Q: What does r²SCAN give for Fe6AlGe (space group P4/mmm)?
A: The shear modulus of elasticity is 66 GPa and the Young's modulus E is 175 GPa.

Task: estimate the r²SCAN result for the Au2InAl(012) surface (space group P21/m).
Answer: electron work function 4.37 eV

Task: estimate the r2SCAN+rVV10 result for Gd2Os (space group P-3m1).
Answer: total magnetic moment per atom 0.00 μ_B/atom

Q: What does r²SCAN give for GaTi4N3 (space group P63/mmc)?
A: The elongation of the crystal's equilibrium form is 1.3, the equilibrium morphology flatness is 1, the percentage of total facet area from the dominant form in the equilibrium morphology is 28.9 %, the average surface energy of the equilibrium crystal shape is 2.19 J m⁻², the E_form (5 nm NP) is -1.458 eV per atom and the Wadell sphericity of the Wulff polyhedron is 0.94.

Task: estimate the r2SCAN+rVV10 result for the MnSI(001) surface (space group Pmmn).
Answer: surface formation energy 0.13 J m⁻²

Q: What does HSE give for GdBiS3 (space group R3c)?
A: The theoretical smallest direct band-gap energy Eg,dir is 2.41 eV.

Q: What does r²SCAN give for Ba2Sb2O7 (space group P-1)?
A: The ε∞ (r2SCAN) is 3.50.

Task: estimate the r2SCAN+rVV10 result for the RuNbO4(110) surface (space group I41md).
Answer: surface formation energy 1.65 J m⁻²

Q: What does RPBE give for the FeSn4(101) surface (space group P4/mmm)?
A: The RPBE-calculated adsorption energy E_ads for COOH is -0.39 eV, the RPBE-calculated adsorption energy E_ads for HCOO is -0.90 eV and the RPBE adsorption energy difference (COOH minus HCOO) is 0.512 eV.

Q: What does r2SCAN+U give for A-site-ordered perovskite LaCu3Cr4O12?
A: The density ρ is 6.18 g cm⁻³ and the formation energy ΔEcp relative to the most competing phases is 19 meV per atom.

Task: estimate the r²SCAN result for a neutral Ge vacancy in clinopyroxene MgGeO3 (space group C2/c).
Answer: net magnetic moment of the vacancy supercell relative to the pristine supercell 0.00 Bohr magnetons

Task: estimate the r2SCAN+rVV10 result for Y2Cu2Ag (space group P4/mbm).
Answer: heat of formation -0.23 eV per atom

Task: estimate the r²SCAN result for Hf5CON3 (space group R3m) (no spin).
Answer: heat of formation -1.82 eV per atom

Q: What does r²SCAN give for Gd3MgRu2 (space group P4/mmm)?
A: The elongation of the crystal's equilibrium form is 1, the equilibrium morphology flatness is 1.55, the percentage of total facet area from the dominant form in the equilibrium morphology is 45 %, the average surface energy of the equilibrium crystal shape is 0.97 J m⁻², the E_form (5 nm NP) is -0.047 eV per atom and the Wadell sphericity of the Wulff polyhedron is 0.88.

Q: What does r²SCAN give for Zr3Ti2Al3 (space group P63/mcm)?
A: The max. atomic moment is 0.59 Bohr magnetons, the magnetisation μ0M is 0.00 T, the abs(P(EF)) is 0.00 % and the magnetic energy difference ΔE = E_other − EFM (lowest-energy other order) is -5 meV per magnetic atom.

Q: What does r²SCAN give for K2ZnI4 (potassium tetraiodozincate) (space group P21/m)?
A: The heat of formation is -1.29 eV per atom.

Task: estimate the r²SCAN result for Sc7Ga2Te2 (space group Imm2).
Answer: max. atomic moment 0.32 Bohr magnetons, magnetisation μ0M 0.00 T, abs(P(EF)) 0.00 % and magnetic energy difference ΔE = E_other − EFM (lowest-energy other order) -9 meV per magnetic atom

Task: estimate the HSE result for SrV2O5 (space group Pmmn).
Answer: theoretical smallest direct band-gap energy Eg,dir 3.33 eV and theoretical Eg^SOC 3.27 eV

Q: What does HSE give for BeFe8Ga7Te8O48 (space group P1) (remark: the magnetic order is undecided)?
A: The total magnetic moment per atom is 0.01 μ_B/atom.

Q: What does HSE give for Mo2O3 (molybdenum sesquioxide) (space group R-3c)?
A: The theoretical smallest direct band-gap energy Eg,dir is 0.39 eV and the density ρ is 7.42 g cm⁻³.

Task: estimate the r2SCAN+U+rVV10 result for the In2V2O7(211) surface (space group Fd-3m).
Answer: surface formation energy 1.39 J m⁻²

Q: What does r²SCAN give for Zr2Pt (space group I4/mcm)?
A: The shear modulus of elasticity is 27 GPa and the Young's modulus E is 75 GPa.

Task: estimate the r2SCAN+U result for Ge2MoO6 (space group C2/c).
Answer: total magnetic moment per atom 0.22 μ_B/atom

Q: What does HSE give for BeGa2SiN4 (space group I-42m)?
A: The theoretical Eg is 4.70 eV.

Task: estimate the r²SCAN result for YZn3 (space group Pnma).
Answer: total magnetic moment per atom 0.00 μ_B/atom

Task: estimate the r2SCAN+rVV10 result for Pr5PdSb2 (space group Pnma).
Answer: V/N 30.2 Å^3/atom

Task: estimate the r²SCAN result for the TaNbV2Ni2(001) surface (space group Amm2) (no spin).
Answer: surface formation energy 2.81 J m⁻²

Q: What does r2SCAN+rVV10 give for stannite Ag2CdGeSe4?
A: The electron density-of-states effective mass is 0.06 m_e, the hole density-of-states effective mass is 1.42 m_e, the minimum interband spacing to the next-higher band over near-edge electron states is 2.14 eV, the electron effective mass in the lightest direction is 0.06 m_e, the largest principal value of the conduction-band effective mass tensor is 0.10 m_e and the splitting between the spin-up and spin-down conduction band minima is 0.00 eV.

Task: estimate the r2SCAN+rVV10 result for La3Ru2Ge4 (space group C2/m).
Answer: density ρ 7.58 g cm⁻³, formation energy ΔEcp relative to the most competing phases 46 meV per atom, cohesive energy 5.49 eV per atom and density of states at the Fermi energy 0.54 per eV per atom

Q: What does HSE give for Ca2InTaO6 (space group P21/c)?
A: The n-type Fermi surface complexity factor Nv*K* from HSE06 is 1.1, the HSE06 electron effective mass along the lightest direction is 0.69 m_e, the me* (HSE06, heaviest direction) is 1.07 m_e, the min[E_CB2(k) − E_CB1(k)] for k near the CBM (HSE06) is 0.09 eV, the assured electron complexity factor (HSE06) is 1 and the assured DOS mass md* for electrons from HSE06 is 0.79 m_e.

Task: estimate the HSE result for Sr8Co8O23 (space group I4/mmm).
Answer: theoretical Eg 0.00 eV

Task: estimate the r²SCAN result for Mn3As (space group Cmcm).
Answer: V/N 15.3 Å^3/atom